When Ta4Rh [I4/m] ((001) biaxial strain, ε = +3%) is calculated with WC, the DOS within ~0.2 eV of EF is 0.879 states/eV per atom. We ran r2SCAN+rVV10 on YNiAl4Si2 [R-3m] and found that its DOS within ~0.2 eV of EF is 0.206 states/eV per atom. When Hg3SnSe2Te2 [P4/mmm] is calculated with AM05, the DOS within ~0.2 eV of EF is 0.369 states/eV per atom. We ran PBEsol on RhPd3 [Pmmn] (on the lattice of RhNi3) and found that its DOS within ~0.2 eV of EF is 1.689 states/eV per atom, its Hill shear modulus is 148.1 GPa, its Hill Young's modulus EH is 413.5 GPa, its Poisson's ratio (Voigt–Reuss–Hill average) is 0.396, its polycrystalline longitudinal sound velocity is 7.467 km/s and its transverse acoustic velocity vT in polycrystalline form is 3.093 km/s.